Computed values

Compound, Symmetry, System, Theory, E_vac − E_VBM [eV]
α-uranyl oxide(10-10) surface, P-3m1, 9.8-Å-thick slab, DFT (PBEsol), 7.33